[rev-vdW-DF2] CH3O adsorbed on the Mo(110) surface with 2.3 preadsorbed EtCp ligands per nm², A = 1.75 nm²: shortest interfacial O–Mo bond, adsorbate O to surface Mo = 2.15 Å, C–H bond length in the adsorbate = 1.10 Å, C–O bond length in the adsorbate = 1.43 Å